Calculated properties

PBE0 predicts that a substitutional Ti impurity at the Ga site next to a substitutional C impurity at the O site (Ti_Ga–C_O) in monoclinic Ga2O3 (remark: the host may rearrange around C_O(+2)) has a pair binding energy (> 0 is attractive) for C_O[+2] + Ti_Ga[+1] → (C_O–Ti_Ga)[+3] of -0.59 eV.

DFT (r2SCAN) gives the (001) surface of LiSr2Si3 (space group Fddd) (ending in 2 Sr over LiSi3) an electron work function of 3.2 eV.